DFT results

Task: estimate the r2SCAN result for interstitial H at the (011) twin grain boundary in C54-phase TiSi2 (area per solute 1.13 nm², axis convention a < b < c) (remark: not checked against measurements).
Answer: interstitial segregation energy from bulk TiSi2 at the lowest-energy segregation site (negative if exothermic) -0.45 eV